DFT results

Crystal & Space group & Method & E_coh (AFQMC) [eV atom⁻¹] & Correlation share of E_coh [%] \\
\hline
KInTe2 & I4/mcm & AFQMC on cohesion (with the RPA's size correction) & 2.914 & 43 \\